Computed values

formula & system & theory & remark & ⟨E⟩ − E_VBM of the lowest minority-spin Nb d conduction-band level [eV] & bottom of the lowest-lying minority-spin niobium d band in the conduction band above the valence-band edge [eV] & top of the lowest niobium d level, minority spin, in the conduction band, above the valence band edge [eV] & occupation of the lowest minority-spin Nb d level in the conduction band [%] & Nb site-projected fraction of the lowest minority-channel Nb d-like CB state [%] \\
\hline
Nb_Ga-doped α-Ga2O3 (R-3c) at 3.12% Ga-site occupancy (1.3×10^21 cm^-3) & without spin-orbit coupling, periodic arrangement of neutral dopant atoms, undoped bulk r2SCAN cell dimensions & TASK on r2SCAN geometries & not checked against measurements & 6.76 & 6.69 & 6.83 & 0.0 & 71 \\